First-principles data

Within r²SCAN+rVV10, an O atom (bonded to C and Nb; one of 5 alike) of intact adsorbed Nb(OEt)5 on α-cristobalite SiO2(101) with 4.9 single silanols per nm² (coverage 0.61 per nm²) is found to have an O–C bond length of 1.40 Å, an O–Nb bond length of 1.91 Å and a height h above the top non-H atom of the adsorbate-free slab of 2.6 Å.